Computed values

| Compound | Symmetry | Method | Result |
|---|---|---|---|
| Mg$_{2}$ZnS$_{3}$ | Cc, monoclinic | DD-r2SCANH with spin-orbit coupling | energy by which the lowest direct gap exceeds the band gap with the DD-r2SCANH functional 0.00 eV |
| Cu$_{16}$Zn$_{8}$SnGe$_{7}$S$_{32}$ | P$\bar{4}$2m, tetragonal | r2SCANh | formation energy per atom -0.60 eV per atom |
| K2NiF4-type K$_{2}$ZnF$_{4}$ | - | DFT-HSE06 | calculated minimum vertical gap between the valence and conduction bands 8.22 eV |
| Ba$_{8}$Sr$_{23}$NiO$_{32}$ | Pmmm, orthorhombic | DFT-r2SCAN | total magnetic moment per atom 0.00 μ_B/atom |